Q: What does r2SCAN+U give for alluaudite-type NaCo₃H₂P₃O₁₂?
A: The largest local spin moment inside an integration sphere is 2.67 μB, the average spin splitting in the highest 1 eV of occupied states is 0.017 eV, the mean spin splitting ⟨ΔEs⟩ of the empty bands (lowest 1 eV) is 0.001 eV and the ΔE (lowest non-altermagnetic order minus lowest altermagnetic order) is 0.0 meV per magnetic atom.

Q: What does DFT (r2SCAN) give for La2LuS3 (space group P-3m1)?
A: The resistivity–mean free path product along the worst axis is 15.0 ×10⁻¹⁶ Ω m².

Q: What does DFT (r2SCAN) give for CsNiHfS3 (space group P-1)?
A: The conduction-band effective mass is 3.80 m0.

Task: estimate the DFT (r2SCAN) result for GaAuTa₄C₂ (space group P6̄m2, hexagonal).
Answer: L* value 78, CIELAB a* -1, yellowness (b*) 7 and C* (CIELAB color) 7